Calculated properties

formula  case  theory  remark  result
amorphous SiO$_{2}$ surface bearing 4.1 OH groups per nm²  reaction O-H* + HfCp(NMe2)3 → O-Hf(C5H5)(NMe2)2* + HNMe2 (HfCp(NMe2)3 = (cyclopentadienyl)tris(dimethylamido)hafnium) at a full inhibitor layer of HCOOH (bound by HCOOH + OH* → CHO2* + H2O; 4.1 per nm²), less one molecule per cell,, 1.45 nm² supercell  ωB97M-V//r2SCAN+rVV10  not checked against measurements; from a constrained structure, not a true saddle; one patch of a glass that a learned potential made; other bonds change too; the slab has a lower form  transition-state energy (relative to the separated reactants) -1.87 eV; shift of the transition-state energy by the inhibitor (inhibited less uninhibited surface, each at its best site) -0.16 eV
clean W(110)  reaction [CH2O]* + HfI4 → I* + [CH2O]HfI3* at a full inhibitor layer of trimethoxy(propyl)silane (bound by Si(nPr)(OMe)3 → SiC5H13O2* + CH2O* + ½ H2; 2.0 per nm²), 1.48 nm² supercell  rev-vdW-DF2//r2SCAN+rVV10  not checked against measurements; from a constrained structure, not a true saddle; the true top may be higher  transition-state energy (relative to the separated reactants) 0.27 eV; activation barrier (from the adsorbed state) 0.93 eV
amorphous TiO2  reaction Ti-O + H2O → Ti-OH + H-O of one molecule with one Ti-O bond, at one 1.88 Å bond picked for a low transition state, with the attacked Ti bonded to 5 O, and the leaving O to 3 Ti at angles of 101° and 127° to the bond  r2SCAN+rVV10  barely checked against measurements; a learned potential made the glass; other bonds change too; probably about 0.2 eV too low, to judge by coupled cluster on molecules; the search is unsure in glasses with a metal; the attacked bond doesn't fully break  transition-state energy (relative to the free gas and the empty glass) -0.31 eV; activation barrier (from the molecule's lowest state beside the bond) 0.74 eV
clean Mo(110)  reaction Ru(tmm)(CO)3 → C7H5O3Ru* + H* (by C-H scission; Ru(tmm)(CO)3 = tricarbonyl(trimethylenemethane)ruthenium) at a full inhibitor layer of 3-hexyne (bound by hexyne → C6H9* + ½ H2; 3.3 per nm²), 1.54 nm² supercell  optB88-vdW//r2SCAN+rVV10  not checked against measurements  transition-state energy (relative to the separated reactants) 2.09 eV; activation barrier (from the adsorbed state) 2.71 eV; shift of the transition-state energy by the inhibitor (inhibited less uninhibited surface, each at its best site) 6.38 eV; reaction energy (from the separated reactants to the adsorbed products) 0.69 eV
hydroxylated ($\bar{1}$11) surface of monoclinic ZrO$_{2}$, with 4.5 bridging OH groups per nm²  reaction MoO2Br2 → MoO2Br* + Br*, 1.33 nm² supercell  HSE06-D3(BJ)//r2SCAN+rVV10  r2SCAN+rVV10 missed its lab check on barriers; an approximate top, which may be no true saddle; an unconfirmed saddle  transition-state energy (relative to the separated reactants) -2.94 eV
amorphous HfO$_{2}$ surface bearing 6.7 OH groups per nm²  reaction O-H* + MoCl5 → O-MoCl4* + HCl at a full inhibitor layer of aniline (bound by aniline + OH* → C6H6N* + H2O; 4.2 per nm²), 1.19 nm² supercell  optB88-vdW//r2SCAN+rVV10  not checked against measurements; one patch of a glass that a learned potential made  transition-state energy (relative to the separated reactants) 1.73 eV; shift of the transition-state energy by the inhibitor (inhibited less uninhibited surface, each at its best site) 3.61 eV; reaction energy (from the separated reactants to the adsorbed products) 0.17 eV; reaction energy (from the separated reactants to the separated products) 0.60 eV
a-Si$_{3}$N$_{4}$ surface bearing 4.3 NH$_{2}$ groups and 4.3 NH groups per nm²  reaction N-H* + Hf(NEtMe)4 → N-Hf(NEtMe)3* + HNEtMe (Hf(NEtMe)4 = tetrakis(ethylmethylamido)hafnium) at a full inhibitor layer of acetic acid (bound by AcOH + NH2* → C2H3O2* + NH3; 4.3 per nm²), 1.16 nm² supercell  rev-vdW-DF2//r2SCAN+rVV10  not checked against measurements; its edge-sharing tetrahedra may be unusually reactive; one patch of a glass that a learned potential made; the slab has a lower form  transition-state energy (relative to the separated reactants) 1.14 eV; shift of the transition-state energy by the inhibitor (inhibited less uninhibited surface, each at its best site) 1.72 eV; reaction energy (from the separated reactants to the adsorbed products) 0.81 eV; reaction energy (from the separated reactants to the separated products) -0.04 eV
bare TiN(100) surface  reaction RuO4 → RuO3* + O* at a full inhibitor layer of trimethoxy(propyl)silane (bound by Si(nPr)(OMe)3 → SiC5H13O2* + CH3O*; 1.7 per nm²), less one molecule per cell,, 1.78 nm² supercell  r2SCAN+rVV10  not checked against measurements; from a constrained structure, not a true saddle; its electronic state is in doubt  transition-state energy (relative to the separated reactants) -8.58 eV; shift of the transition-state energy by the inhibitor (inhibited less uninhibited surface, each at its best site) -1.60 eV
clean Ru(0001)  reaction HfCl4 → HfCl3* + Cl* at a full inhibitor layer of aniline (bound by aniline → C6H6N* + ½ H2; 1.9 per nm²), 1.57 nm² supercell  rev-vdW-DF2//r2SCAN+rVV10  not checked against measurements  transition-state energy (relative to the separated reactants) -2.81 eV; activation barrier (from the adsorbed state) 0.01 eV; shift of the transition-state energy by the inhibitor (inhibited less uninhibited surface, each at its best site) -0.48 eV; reaction energy (from the separated reactants to the adsorbed products) -3.04 eV
clean Co(0001)  reaction Ru(EtCp)2 → C14H17Ru* + H* (by C-H scission; Ru(EtCp)2 = bis(ethylcyclopentadienyl)ruthenium) at a full inhibitor layer of butanethiol (bound by BuSH → C4H9S* + ½ H2; 6.1 per nm²), less one molecule per cell,, 1.47 nm² supercell  rev-vdW-DF2//r2SCAN+rVV10  not checked against measurements; an unconfirmed saddle  transition-state energy (relative to the separated reactants) 1.15 eV; activation barrier (from the adsorbed state) 1.64 eV; shift of the transition-state energy by the inhibitor (inhibited less uninhibited surface, each at its best site) 1.53 eV
amorphous Al$_{2}$O$_{3}$ surface bearing 7.2 OH groups per nm²  reaction O-H* + MoO2Cl2 → O-MoO2Cl* + HCl at a full inhibitor layer of trichloro(propyl)silane (bound by Si(nPr)Cl3 + H* → SiC3H7Cl2* + HCl; 2.7 per nm²), less one molecule per cell,, 1.11 nm² supercell  optB88-vdW//r2SCAN+rVV10  not checked against measurements; a higher saddle may lie on the way; one patch of a glass that a learned potential made; the slab has a lower form  transition-state energy (relative to the separated reactants) -0.39 eV; activation barrier (from the adsorbed state) 0.73 eV